[r²SCAN shifted to the HSE06 gap] CdTeF6 (R-3): refractive index at long wavelengths = 1.67, electronic permittivity = 2.79, refractive index at 589 nm = 1.71, birefringence at long wavelengths = 0.018, birefringence at 589 nm = 0.019, Abbe number = 25
[r²SCAN+rVV10 shifted to the HSE06 gap] CsCuLa₂S₃Se (#63): refractive index at long wavelengths = 2.39, electronic permittivity = 5.69, refractive index at 589 nm = 2.56, birefringence at long wavelengths = 0.141, birefringence at 589 nm = 0.237, onset of direct absorption at 1 per μm = 3.14 eV
[r²SCAN+rVV10 shifted to the HSE06 gap] C22H16Cl2N6O4 (P-1): refractive index at long wavelengths = 1.83, electronic permittivity = 3.35, refractive index at 589 nm = 1.95, birefringence at long wavelengths = 0.443, birefringence at 589 nm = 0.502, onset of direct absorption at 1 per μm = 2.47 eV
[r²SCAN shifted to the HSE06 gap] C₈N₈Ni₂W (#140): refractive index at long wavelengths = 1.77, electronic permittivity = 3.14, refractive index at 589 nm = 1.84, birefringence at long wavelengths = 0.019, birefringence at 589 nm = 0.015, onset of direct absorption at 1 per μm = 2.73 eV
[r²SCAN shifted to the HSE06 gap] monoclinic cesium zinc phosphate: refractive index at long wavelengths = 1.61, electronic permittivity = 2.58, refractive index at 589 nm = 1.62, birefringence at long wavelengths = 0.004, birefringence at 589 nm = 0.005, Abbe number = 69
[r²SCAN+rVV10 shifted to the HSE06 gap] C16H12N2O5Pb (C2/c): refractive index at long wavelengths = 1.81, electronic permittivity = 3.29, refractive index at 589 nm = 1.87, birefringence at long wavelengths = 0.395, birefringence at 589 nm = 0.463, Abbe number = 18
[r²SCAN+rVV10 shifted to the HSE06 gap] C₄H₁₀Cl₂FeN₂ (#15): refractive index at long wavelengths = 1.62, electronic permittivity = 2.62, refractive index at 589 nm = 1.63, birefringence at long wavelengths = 0.036, birefringence at 589 nm = 0.040, Abbe number = 56
[r²SCAN shifted to the HSE06 gap] SrC2O4·H2O (P-1): refractive index at long wavelengths = 1.56, electronic permittivity = 2.42, refractive index at 589 nm = 1.57, birefringence at long wavelengths = 0.175, birefringence at 589 nm = 0.185, Abbe number = 54
[r²SCAN+rVV10 shifted to the HSE06 gap] C₁₀H₁₆Ag₂Br₄N₄ (#14): refractive index at long wavelengths = 1.78, electronic permittivity = 3.18, refractive index at 589 nm = 1.82, birefringence at long wavelengths = 0.105, birefringence at 589 nm = 0.109, Abbe number = 28
[r²SCAN+rVV10 shifted to the HSE06 gap] C13H6F5N (P-1): refractive index at long wavelengths = 1.89, electronic permittivity = 3.57, refractive index at 589 nm = 2.03, birefringence at long wavelengths = 0.793, birefringence at 589 nm = 1.048, onset of direct absorption at 1 per μm = 3.14 eV
[r²SCAN shifted to the HSE06 gap] Lu₃Mg₂S₈V (#166): refractive index at long wavelengths = 2.28, electronic permittivity = 5.18, refractive index at 589 nm = 2.42, birefringence at long wavelengths = 0.071, birefringence at 589 nm = 0.157, onset of direct absorption at 1 per μm = 2.36 eV
[r²SCAN shifted to the HSE06 gap with spin–orbit coupling] CsF₅O₄U₂ (#63): refractive index at long wavelengths = 1.60, electronic permittivity = 2.56, refractive index at 589 nm = 1.62, birefringence at long wavelengths = 0.177, birefringence at 589 nm = 0.179, Abbe number = 53
[r²SCAN+rVV10 shifted to the HSE06 gap] PbSr₂Te₃ (#71): refractive index at long wavelengths = 2.86, electronic permittivity = 8.15, refractive index at 589 nm = 3.59, birefringence at long wavelengths = 0.287, birefringence at 589 nm = 1.332, onset of direct absorption at 1 per μm = 2.21 eV
[r²SCAN+rVV10 shifted to the HSE06 gap] CaI₆KSb (#149): refractive index at long wavelengths = 2.19, electronic permittivity = 4.81, refractive index at 589 nm = 2.38, birefringence at long wavelengths = 0.023, birefringence at 589 nm = 0.041, Abbe number = 7.1
[r²SCAN+rVV10 shifted to the HSE06 gap] AgBrClNa (#187): refractive index at long wavelengths = 1.77, electronic permittivity = 3.13, refractive index at 589 nm = 1.82, birefringence at long wavelengths = 0.024, birefringence at 589 nm = 0.035, Abbe number = 21
[r²SCAN shifted to the HSE06 gap] CaGa2As2 (R-3m): refractive index at long wavelengths = 3.46, electronic permittivity = 12.0, refractive index at 589 nm = 4.03, birefringence at long wavelengths = 0.232, birefringence at 589 nm = 0.089, onset of direct absorption at 1 per μm = 0.87 eV
[r²SCAN+rVV10 shifted to the HSE06 gap] MnSn₄Te₅ (#79): refractive index at long wavelengths = 5.78, electronic permittivity = 33.5, refractive index at 589 nm = 4.32, birefringence at long wavelengths = 0.318, birefringence at 589 nm = 1.004, onset of direct absorption at 1 per μm = 0.86 eV
[r²SCAN shifted to the HSE06 gap] C₂O₆TlY (#15): refractive index at long wavelengths = 1.80, electronic permittivity = 3.23, refractive index at 589 nm = 1.82, birefringence at long wavelengths = 0.129, birefringence at 589 nm = 0.137, Abbe number = 42
[r²SCAN shifted to the HSE06 gap] BaN₃NaU (#15): refractive index at long wavelengths = 2.46, electronic permittivity = 6.05, refractive index at 589 nm = 2.72, birefringence at long wavelengths = 0.401, birefringence at 589 nm = 0.507, onset of direct absorption at 1 per μm = 2.41 eV
[r²SCAN+U shifted to the HSE06 gap] CrF₅In (#71): refractive index at long wavelengths = 1.47, electronic permittivity = 2.15, refractive index at 589 nm = 1.48, birefringence at long wavelengths = 0.006, birefringence at 589 nm = 0.006, Abbe number = 54
[r²SCAN shifted to the HSE06 gap] BiGaHf₂Pt₂ (#122): refractive index at long wavelengths = 4.12, electronic permittivity = 17.0, refractive index at 589 nm = 5.26, birefringence at long wavelengths = 0.008, birefringence at 589 nm = 0.063, onset of direct absorption at 1 per μm = 1.51 eV
[r²SCAN shifted to the HSE06 gap] Co₂HgS₄ (#227): refractive index at long wavelengths = 3.33, electronic permittivity = 11.1, refractive index at 589 nm = 4.19, onset of direct absorption at 1 per μm = 2.01 eV, computed onset above band gap = 0.60 eV, onset of direct absorption at 10 per μm = 2.31 eV
[r²SCAN shifted to the HSE06 gap] B₂Nb₃O₁₂Rb₃ (#157): refractive index at long wavelengths = 1.98, electronic permittivity = 3.92, refractive index at 589 nm = 2.04, birefringence at long wavelengths = 0.016, birefringence at 589 nm = 0.024, Abbe number = 25
[r²SCAN+U+rVV10 shifted to the HSE06 gap] In2GaTiBr6 (P-1): refractive index at long wavelengths = 2.24, electronic permittivity = 5.03, refractive index at 589 nm = 2.42, birefringence at long wavelengths = 0.083, birefringence at 589 nm = 0.133, onset of direct absorption at 1 per μm = 2.34 eV
[r²SCAN shifted to the HSE06 gap] F₆LiNaTc (#163): refractive index at long wavelengths = 1.51, electronic permittivity = 2.30, refractive index at 589 nm = 1.53, birefringence at long wavelengths = 0.029, birefringence at 589 nm = 0.030, Abbe number = 57
[r²SCAN shifted to the HSE06 gap] Ce₂KO₈Pa (#10): refractive index at long wavelengths = 2.16, electronic permittivity = 4.67, refractive index at 589 nm = 2.27, birefringence at long wavelengths = 0.072, birefringence at 589 nm = 0.090, Abbe number = 12
[r²SCAN shifted to the HSE06 gap] AgO₅Se₂ (#60): refractive index at long wavelengths = 2.41, electronic permittivity = 5.83, refractive index at 589 nm = 2.39, birefringence at long wavelengths = 0.197, birefringence at 589 nm = 0.149, onset of direct absorption at 1 per μm = 1.62 eV
[r²SCAN+rVV10 shifted to the HSE06 gap] Ba2N2S (C2/c): refractive index at long wavelengths = 2.55, electronic permittivity = 6.49, refractive index at 589 nm = 3.01, birefringence at long wavelengths = 0.730, birefringence at 589 nm = 1.225, onset of direct absorption at 1 per μm = 1.51 eV
[r²SCAN shifted to the HSE06 gap] Co₂Cr₃KS₈ (#12): refractive index at long wavelengths = 3.20, electronic permittivity = 10.2, refractive index at 589 nm = 4.59, birefringence at long wavelengths = 0.312, birefringence at 589 nm = 1.545, onset of direct absorption at 1 per μm = 1.99 eV
[r²SCAN shifted to the HSE06 gap with spin–orbit coupling] Tl3Ca2Cl7 (Cmmm): refractive index at long wavelengths = 1.89, electronic permittivity = 3.58, refractive index at 589 nm = 1.95, birefringence at long wavelengths = 0.029, birefringence at 589 nm = 0.033, Abbe number = 22
[r²SCAN+rVV10 shifted to the HSE06 gap] AsCa₂Cl₃Sr (#123): refractive index at long wavelengths = 2.02, electronic permittivity = 4.10, refractive index at 589 nm = 2.18, birefringence at long wavelengths = 0.033, birefringence at 589 nm = 0.073, onset of direct absorption at 1 per μm = 2.40 eV
[r²SCAN+rVV10 shifted to the HSE06 gap] Cl₈Pb₂Ru (#12): refractive index at long wavelengths = 2.19, electronic permittivity = 4.78, refractive index at 589 nm = 2.19, birefringence at long wavelengths = 0.179, birefringence at 589 nm = 0.464, onset of direct absorption at 1 per μm = 1.90 eV